First-principles data

formula; method; remark; result
junction between In0.875Ga0.125P and InP grown on InP(110); HSE06 + SOC; -; "electron barrier from In0.875Ga0.125P into InP 0.0331 eV; hole barrier from In0.875Ga0.125P into InP 0.0376 eV; calculated bandgap of In0.875Ga0.125P 1.31 eV; calculated bandgap of InP 1.38 eV"
2D heterostructure PtTe2/In2Se3-oct; HSE06 with r²SCAN's spin-orbit shift; unreliable, as it has next to no gap; "calculated bandgap of In2Se3-oct 1.50 eV; calculated bandgap of PtTe2 0.646 eV"